First-principles data

HSE06 predicts that tantalum incorporated on the iridium sublattice (TaIr) in CoSb2-type iridium pernitride (1/12 substitution) has a substitution energy of -1.96 eV.
vdW-DF-cx gives antimony incorporated on the titanium sublattice (SbTi) in AlCTi3 (C2/m, no. 12) (1/21 substitution) (remark: doubtful: it includes the strain energy of another functional's geometry) a substitution energy of 4.08 eV.
rev-vdW-DF2 predicts that tellurium incorporated on the sulfur sublattice (TeS) in NiAs-type niobium monosulfide (1/18 substitution) (remark: doubtful: it includes the strain energy of another functional's geometry) has a substitution energy of 3.02 eV.
PBEsol predicts that H substituting for O (1-fold site) in Ag3AsO4 (R3c) (1 in 16) has a substitution energy of 2.34 eV.